Within r2SCAN ΔSCF on r2SCAN+rVV10 geometries, a surface Zn atom (bonded to 3 O, and to Cl of the adsorbate; 1.4 Å below the adsorbate-free surface's top heavy atom; one of 2 alike) beside reacted HCl (split into Cl (on Zn) and H (on O)) on hydroxylated wurtzite ZnO(0001), with 5.6 bridging OH per nm² (coverage 0.92 per nm²) (remark: its lab check passed, but had no case like this; the slab has an unscreened polarization field; the slab's own field lowers the top's lines by roughly 0.2 eV against the substrate's; its calibration, in a metal, may not carry over; other products may be lower) is found to have a Zn 2p3/2 BE (vs. E_vac of the adsorbate-free surface, one-point calibration to experiment) of 1024.58 eV.